HSE06 ΔSCF on r2SCAN geometries gives interstitial H in wurtzite BeO in P63mc (charge -1, atom: Be with 4 O at 1.58 to 1.67 Å, 3.2 Å from the defect) (remark: such values missed their lab check, which had only other elements) a Be 1s core-level shift (CLS) referenced to the ideal bulk crystal of -0.75 eV.